Relaxed structures from a DFT study of Cu on Al's site at the As core of the 30° Shockley partial in AlAs (F-43m)

They can include metastable forms and reference structures, such as a clean host or a free molecule. Learned potentials proposed many of the starting structures, and made any amorphous part.

The defect in the dipole's cell (Al287As288Cu), relaxed in r2SCAN:
576
Lattice="21.4726 -19.6914 0.9582 20.3661 19.6914 -0.876 0 0 16.0645" pbc="T T T"
As 12.511 9.405 -0.384
Al 14.845 10.221 -0.263
Al 28.766 10.241 -0.307
As 17.204 6.124 -0.215
As 24.181 6.131 -0.173
Al 19.527 6.94 -0.177
Al 26.489 6.953 -0.223
As 19.51 9.401 -0.19
As 26.463 9.406 -0.229
Al 21.83 10.22 -0.181
As 14.875 12.691 -0.237
Al 17.209 13.505 -0.159
Al 24.152 13.501 -0.172
Al 24.244 3.676 -0.113
As 21.837 12.679 -0.145
As 17.275 15.968 -0.071
As 24.178 15.958 -0.094
Al 22.06 0.397 0.031
Al 19.61 16.803 -0.044
As 12.934 -0.529 0.075
Al 26.901 -2.869 0.231
Al 13.031 -2.939 0.312
As 29.34 -6.958 0.382
As 31.692 -3.607 0.379
Al 10.742 -6.296 0.474
Al 31.669 -6.097 0.474
As 10.781 -3.893 0.489
As 8.401 -7.013 0.602
Al 6.114 -2.893 0.722
Al 34.047 -2.824 0.82
As 6.145 -0.425 0.872
Al 3.911 0.443 0.964
As 41.264 -0.422 1.056
Al 38.963 0.411 1.115
As 34.2 -0.374 1.206
As 4.232 2.887 1.206
Al 6.598 3.683 1.268
As 6.653 6.146 1.369
Al 34.541 3.759 1.476
As 34.585 6.203 1.513
Al 9.006 6.917 1.536
As 11.429 2.789 1.631
As 32.235 3.02 1.637
Al 11.346 10.252 1.601
As 13.699 6.121 1.694
Al 29.951 7.01 1.664
As 29.938 9.452 1.681
As 9.578 -0.623 1.811
Al 13.745 3.653 1.756
Al 27.713 3.687 1.841
As 20.7 6.127 1.839
As 27.66 6.145 1.775
Al 16.027 6.941 1.778
Al 23.016 6.944 1.835
As 16.018 9.406 1.757
As 22.99 9.401 1.824
Al 18.345 10.222 1.815
Al 25.304 10.218 1.788
As 25.298 12.672 1.82
As 30.079 -0.433 1.936
As 18.443 2.854 1.878
As 25.415 2.857 1.897
Al 20.76 3.669 1.9
As 18.364 12.685 1.851
Al 20.688 13.506 1.871
Al 23.064 16.803 1.939
As 23.253 -0.425 2.041
Al 11.79 0.364 2.021
Al 18.587 0.401 2.044
Al 25.553 0.402 2.016
As 20.741 15.968 1.957
As 16.282 -0.422 2.077
As 18.754 -16.819 2.202
Al 21.074 -15.988 2.165
As 21.142 -13.528 2.244
As 21.08 -3.694 2.18
Al 16.435 -2.875 2.212
Al 23.393 -2.879 2.184
Al 16.529 -12.686 2.308
Al 23.469 -12.71 2.252
As 16.532 -10.234 2.334
As 23.491 -10.249 2.281
Al 18.846 -9.421 2.286
Al 25.819 -9.437 2.322
As 18.823 -6.966 2.269
As 25.811 -6.974 2.295
Al 21.138 -6.15 2.25
As 14.15 -3.731 2.335
As 28.096 -3.695 2.274
Al 30.416 -2.84 2.313
Al 32.209 0.668 2.3
Al 14.186 -6.177 2.364
Al 28.138 -6.155 2.366
Al 9.57 -3.016 2.418
As 30.496 -10.289 2.461
Al 11.893 -9.446 2.47
As 11.879 -7.004 2.504
As 32.84 -6.954 2.511
Al 7.241 -6.206 2.623
Al 35.183 -6.166 2.72
As 7.256 -3.76 2.682
As 35.241 -3.701 2.806
Al 7.497 0.409 2.761
Al 37.596 -2.889 2.903
As 2.834 -0.423 2.979
Al 0.545 0.418 3.028
As 37.814 -0.432 3.106
Al 35.518 0.378 3.197
As 7.813 2.825 3.265
As 35.663 2.858 3.438
Al 33.432 7.003 3.542
Al 10.195 3.572 3.576
As 10.18 6.063 3.577
As 12.512 9.408 3.633
Al 31.14 3.827 3.682
As 31.103 6.257 3.667
Al 12.509 6.926 3.679
Al 28.78 10.245 3.707
As 14.935 2.847 3.813
As 28.888 2.859 3.833
As 17.205 6.127 3.803
As 24.189 6.133 3.84
Al 19.529 6.943 3.84
Al 26.498 6.959 3.788
As 19.512 9.405 3.825
As 26.471 9.414 3.785
Al 14.845 10.224 3.755
Al 21.833 10.224 3.835
As 14.869 12.694 3.781
Al 24.165 13.51 3.843
As 21.943 2.855 3.917
Al 17.263 3.666 3.871
Al 24.249 3.676 3.898
As 21.846 12.686 3.869
Al 17.203 13.505 3.861
As 24.219 15.974 3.919
As 19.792 -0.421 4.046
Al 22.09 0.401 4.037
Al 28.992 0.384 3.983
As 17.26 15.967 3.954
Al 19.594 16.8 3.977
As 26.694 -0.424 4.054
Al 15.077 0.397 4.064
As 22.218 -16.812 4.167
Al 17.602 -15.991 4.225
Al 24.552 -15.984 4.177
As 17.611 -3.698 4.215
As 24.576 -3.699 4.213
Al 19.914 -2.875 4.18
Al 26.894 -2.873 4.249
As 12.746 -0.435 4.187
As 17.669 -13.528 4.299
As 24.626 -13.524 4.263
Al 19.986 -12.705 4.26
Al 26.963 -12.712 4.325
As 20.002 -10.245 4.291
As 26.996 -10.245 4.343
Al 22.323 -9.428 4.285
As 22.307 -6.969 4.266
Al 17.664 -6.152 4.281
Al 24.631 -6.157 4.289
Al 12.962 -2.884 4.314
As 13.07 -10.25 4.446
Al 15.379 -9.43 4.359
Al 29.333 -9.434 4.444
As 15.359 -6.982 4.355
As 29.346 -6.953 4.395
As 31.707 -3.593 4.383
Al 10.693 -6.147 4.501
Al 31.674 -6.087 4.484
As 10.649 -3.664 4.522
As 8.397 -6.996 4.618
Al 6.179 -2.899 4.733
Al 34.086 -2.858 4.819
As 6.426 -0.433 4.838
Al 32.287 0.667 4.897
Al 4.092 0.412 4.95
As 41.214 -0.426 5.094
As 34.425 -0.446 5.242
Al 38.924 0.413 5.154
As 4.264 2.871 5.211
Al 6.617 3.673 5.269
As 6.662 6.14 5.373
Al 34.571 3.765 5.469
As 34.595 6.208 5.53
Al 9.008 6.925 5.55
Al 11.346 10.258 5.616
As 11.392 2.783 5.689
As 32.286 2.997 5.66
As 13.691 6.113 5.718
Al 29.949 7.016 5.693
As 29.939 9.457 5.705
Al 13.736 3.644 5.794
Al 27.712 3.689 5.823
As 27.659 6.147 5.79
Al 16.025 6.937 5.797
Al 23.02 6.947 5.847
As 16.017 9.402 5.773
As 22.991 9.403 5.839
Al 18.346 10.219 5.831
Al 25.305 10.217 5.803
As 25.296 12.671 5.84
As 18.459 2.859 5.896
As 25.415 2.858 5.912
Al 20.772 3.674 5.914
As 20.706 6.131 5.854
As 18.368 12.682 5.864
Al 20.692 13.506 5.885
Al 23.07 16.808 5.943
As 16.327 -0.424 6.043
As 30.289 -0.363 5.983
Al 18.62 0.405 6.032
Al 25.544 0.402 6.047
As 20.749 15.968 5.964
As 23.246 -0.424 6.069
As 18.745 -16.816 6.218
Al 21.066 -15.984 6.183
As 21.081 -3.693 6.203
Al 16.44 -2.878 6.211
Al 23.394 -2.878 6.203
As 21.14 -13.524 6.261
Al 16.538 -12.682 6.324
Al 23.464 -12.7 6.269
As 23.493 -10.239 6.296
Al 18.85 -9.419 6.305
Al 25.823 -9.426 6.34
As 18.825 -6.964 6.292
As 25.821 -6.961 6.31
Al 21.14 -6.149 6.27
As 14.144 -3.714 6.301
As 28.125 -3.671 6.283
Al 30.449 -2.801 6.317
Al 11.666 0.386 6.273
As 16.536 -10.231 6.36
Al 14.188 -6.167 6.36
Al 28.151 -6.138 6.377
As 30.497 -10.284 6.474
Al 11.895 -9.449 6.455
As 11.886 -7.007 6.456
As 32.838 -6.949 6.526
Al 7.24 -6.214 6.649
Al 35.182 -6.169 6.746
As 7.237 -3.769 6.734
Al 9.545 -3.007 6.653
As 35.233 -3.703 6.844
Al 37.587 -2.885 6.932
As 2.871 -0.416 6.928
Al 0.576 0.419 7.002
Al 7.374 0.438 6.974
As 37.78 -0.424 7.167
As 9.55 -0.601 7.274
Al 35.495 0.447 7.26
As 7.78 2.861 7.3
As 35.671 2.899 7.463
Al 10.174 3.601 7.629
As 10.171 6.085 7.597
Al 33.43 7.016 7.554
As 12.512 9.414 7.648
Al 31.122 3.763 7.666
As 31.118 6.21 7.679
Al 12.506 6.935 7.701
Al 28.77 10.243 7.724
As 14.964 2.856 7.831
As 28.859 2.89 7.845
As 17.215 6.139 7.82
Al 26.492 6.953 7.803
As 19.514 9.408 7.843
As 26.466 9.407 7.802
Al 14.85 10.221 7.772
As 14.879 12.688 7.797
Al 29.053 0.446 7.941
As 21.943 2.856 7.936
Al 17.28 3.682 7.886
Al 24.249 3.678 7.912
As 24.184 6.134 7.857
Al 19.537 6.95 7.856
Al 21.834 10.224 7.851
As 21.838 12.683 7.887
Al 17.213 13.503 7.875
Al 24.154 13.502 7.861
As 24.178 15.96 7.939
As 17.28 15.966 7.963
Al 19.617 16.802 7.992
As 19.768 -0.417 8.07
As 26.756 -0.413 8.054
Al 15.24 0.412 8.062
Al 22.071 0.4 8.057
As 22.228 -16.812 8.173
Al 17.619 -15.982 8.248
Al 24.562 -15.985 8.181
As 17.595 -3.692 8.232
As 24.589 -3.69 8.228
Al 19.902 -2.871 8.196
As 12.994 -0.453 8.17
As 17.676 -13.523 8.318
As 24.63 -13.525 8.269
Al 19.992 -12.701 8.279
Al 26.967 -12.72 8.334
As 20.009 -10.242 8.308
Al 22.329 -9.424 8.303
As 22.316 -6.965 8.282
Al 17.654 -6.146 8.297
Al 24.639 -6.15 8.304
Al 13.024 -2.913 8.331
Al 26.911 -2.867 8.256
As 26.996 -10.25 8.356
Al 15.367 -9.415 8.374
As 15.34 -6.961 8.373
As 29.341 -6.952 8.41
As 31.69 -3.601 8.404
As 13.05 -10.224 8.466
Al 29.331 -9.432 8.457
Al 10.749 -6.297 8.51
Al 31.671 -6.095 8.503
As 10.785 -3.888 8.524
As 8.406 -7.009 8.635
Al 6.114 -2.896 8.757
Al 34.049 -2.858 8.844
As 6.16 -0.425 8.903
Al 3.921 0.443 8.997
As 41.284 -0.425 9.1
As 34.261 -0.399 9.23
Al 38.99 0.412 9.156
As 4.235 2.888 9.235
Al 6.599 3.685 9.304
As 6.652 6.149 9.398
Al 34.578 3.77 9.5
As 34.59 6.211 9.543
Al 8.999 6.938 9.572
Al 11.347 10.255 9.635
As 11.434 2.82 9.686
As 32.258 3.043 9.696
As 13.704 6.136 9.731
Al 29.949 7.02 9.692
As 29.94 9.462 9.716
As 9.622 -0.599 9.809
Al 13.757 3.672 9.806
As 27.659 6.154 9.807
Al 16.034 6.949 9.816
As 16.022 9.412 9.793
Al 18.35 10.225 9.849
Al 25.308 10.225 9.818
As 18.456 2.862 9.917
As 25.413 2.861 9.928
Al 20.769 3.677 9.932
Al 27.705 3.698 9.86
As 20.705 6.135 9.872
Al 23.02 6.951 9.865
As 22.994 9.408 9.856
As 18.369 12.687 9.885
As 25.305 12.68 9.852
Al 20.693 13.508 9.906
As 30.121 -0.422 10.031
Al 25.558 0.406 10.04
As 20.748 15.969 9.993
Al 23.071 16.805 9.976
As 16.325 -0.416 10.114
As 23.258 -0.421 10.071
Al 11.827 0.411 10.139
Al 18.616 0.409 10.076
Al 32.266 0.673 10.14
As 18.765 -16.817 10.234
Al 21.083 -15.985 10.198
As 21.083 -3.691 10.212
Al 16.439 -2.868 10.241
Al 23.397 -2.876 10.215
As 21.147 -13.525 10.277
Al 16.538 -12.682 10.338
Al 23.472 -12.707 10.285
As 23.494 -10.245 10.313
Al 18.85 -9.418 10.318
As 18.826 -6.963 10.301
As 25.816 -6.968 10.327
Al 21.142 -6.148 10.282
As 28.105 -3.686 10.306
As 16.535 -10.231 10.366
Al 25.823 -9.432 10.355
Al 28.144 -6.152 10.396
Al 14.181 -6.145 10.394
As 14.138 -3.688 10.365
Al 30.435 -2.858 10.357
As 30.493 -10.273 10.49
Al 11.895 -9.434 10.504
As 11.882 -6.989 10.545
As 32.841 -6.952 10.542
Al 9.581 -2.996 10.457
Al 7.248 -6.195 10.656
As 7.266 -3.747 10.715
Al 35.186 -6.174 10.754
As 35.244 -3.707 10.839
Al 7.52 0.421 10.788
Al 37.601 -2.897 10.937
As 2.85 -0.422 11.016
As 37.824 -0.438 11.141
Al 0.56 0.418 11.068
Al 35.548 0.404 11.216
As 7.819 2.836 11.29
As 35.682 2.871 11.47
Al 10.199 3.604 11.643
As 10.174 6.091 11.6
Al 33.436 7.008 11.573
Al 31.105 3.846 11.711
As 31.102 6.268 11.698
Al 12.506 6.931 11.719
As 12.513 9.412 11.666
Al 28.781 10.263 11.739
As 14.943 2.853 11.848
As 17.209 6.132 11.838
Al 26.495 6.97 11.819
As 26.474 9.425 11.817
Al 14.846 10.225 11.791
As 14.871 12.696 11.818
As 28.863 2.878 11.867
Al 17.263 3.672 11.906
Al 24.245 3.683 11.928
As 24.189 6.14 11.872
Al 19.532 6.947 11.874
As 19.516 9.408 11.859
Al 21.836 10.228 11.868
As 21.852 12.689 11.903
Al 17.206 13.504 11.895
Al 24.171 13.515 11.877
Al 28.957 0.414 12.029
As 21.942 2.858 11.95
As 17.263 15.967 11.989
As 24.231 15.978 11.954
Al 19.597 16.8 12.011
As 19.796 -0.42 12.084
As 26.68 -0.426 12.086
Al 15.082 0.396 12.08
Al 22.089 0.403 12.067
As 22.223 -16.811 12.201
Al 24.557 -15.985 12.211
As 17.61 -3.697 12.246
As 24.576 -3.698 12.246
Al 19.912 -2.874 12.211
Al 17.625 -15.984 12.258
As 17.673 -13.523 12.332
As 24.628 -13.524 12.295
Al 19.991 -12.702 12.294
As 20.004 -10.242 12.323
Al 22.326 -9.426 12.318
As 22.308 -6.967 12.299
Al 24.632 -6.156 12.322
Al 17.664 -6.149 12.311
Al 26.896 -2.877 12.283
As 12.769 -0.354 12.293
Al 26.965 -12.712 12.358
As 26.995 -10.245 12.375
Al 15.378 -9.422 12.386
As 15.357 -6.974 12.378
As 29.342 -6.953 12.43
As 31.702 -3.611 12.425
Al 12.967 -2.802 12.361
As 13.07 -10.246 12.478
Al 29.331 -9.434 12.479
Al 10.697 -6.108 12.538
Al 31.674 -6.106 12.522
As 10.66 -3.618 12.566
As 8.405 -6.977 12.651
Al 6.193 -2.888 12.772
Al 34.073 -2.88 12.844
As 6.455 -0.425 12.872
Al 4.114 0.412 12.986
As 41.212 -0.426 13.126
Al 32.232 0.674 13.115
As 34.375 -0.436 13.216
Al 38.922 0.416 13.193
As 4.265 2.871 13.243
Al 6.619 3.67 13.301
As 6.664 6.139 13.404
Al 34.584 3.766 13.5
As 34.591 6.208 13.562
Al 9.01 6.926 13.586
As 11.339 2.698 13.663
As 32.273 3.023 13.676
As 13.679 6.085 13.746
Al 29.942 7.027 13.726
As 29.936 9.466 13.734
Al 11.347 10.254 13.652
Al 13.659 3.593 13.805
As 27.652 6.157 13.821
Al 16.009 6.922 13.829
As 16.013 9.393 13.806
Al 25.308 10.225 13.836
As 18.455 2.857 13.929
As 25.401 2.861 13.943
Al 20.767 3.674 13.949
Al 27.69 3.703 13.865
As 20.705 6.131 13.888
Al 23.02 6.949 13.881
As 22.994 9.406 13.872
Al 18.342 10.214 13.864
As 18.367 12.678 13.898
As 25.306 12.68 13.874
Al 20.691 13.504 13.917
As 30.228 -0.387 14.017
As 20.751 15.966 13.997
Al 23.073 16.808 13.975
As 16.323 -0.426 14.073
As 23.228 -0.427 14.1
Al 18.611 0.402 14.067
Al 25.517 0.405 14.077
Al 21.071 -15.984 14.218
As 21.076 -3.695 14.235
Al 16.432 -2.876 14.241
Al 23.389 -2.88 14.236
As 18.749 -16.816 14.256
As 21.141 -13.524 14.295
Al 23.466 -12.701 14.302
As 23.493 -10.241 14.329
Al 18.848 -9.419 14.337
As 18.822 -6.964 14.324
As 25.819 -6.964 14.344
Al 21.137 -6.151 14.302
As 14.14 -3.716 14.326
As 28.118 -3.674 14.322
Cu 11.639 0.37 14.319
Al 16.537 -12.682 14.356
As 16.533 -10.231 14.388
Al 25.823 -9.429 14.374
Al 14.187 -6.162 14.385
Al 28.149 -6.144 14.415
Al 30.449 -2.833 14.367
As 30.496 -10.282 14.509
Al 11.894 -9.442 14.485
As 11.884 -7.001 14.485
As 32.838 -6.953 14.564
Al 7.249 -6.19 14.684
Al 9.569 -2.916 14.704
Al 35.179 -6.161 14.777
As 7.265 -3.743 14.772
As 35.224 -3.69 14.877
Al 37.581 -2.883 14.961
As 2.871 -0.416 14.955
Al 0.575 0.418 15.033
Al 7.404 0.429 15.028
As 37.736 -0.418 15.183
Al 35.439 0.449 15.311
As 7.768 2.861 15.334
As 9.61 -0.515 15.362
As 35.656 2.899 15.5
Al 10.177 3.559 15.6
As 10.171 6.061 15.624
Al 33.426 7.013 15.59
Al 31.101 3.769 15.717
As 31.11 6.214 15.702
Al 12.499 6.921 15.724
As 14.931 2.829 15.843
As 28.841 2.888 15.87
Al 17.248 3.663 15.91
Al 29.001 0.444 15.988
As 21.938 2.853 15.97
As 19.756 -0.42 16.108
As 26.715 -0.417 16.074
Al 15.164 0.376 16.069
As 22.229 -16.813 16.209
Al 24.564 -15.987 16.214
Al 19.896 -2.874 16.229
Al 17.609 -15.984 16.281
As 24.63 -13.526 16.303
Al 19.988 -12.703 16.312
As 20.005 -10.244 16.34
Al 22.326 -9.427 16.336
As 22.311 -6.968 16.315
Al 24.634 -6.154 16.338
Al 17.65 -6.147 16.33
As 17.589 -3.692 16.265
As 24.581 -3.695 16.26
As 17.67 -13.524 16.35
Al 26.97 -12.724 16.366
As 26.996 -10.254 16.39
Al 15.365 -9.42 16.404
As 15.339 -6.968 16.398
As 13.048 -10.228 16.493
Al 29.331 -9.438 16.494
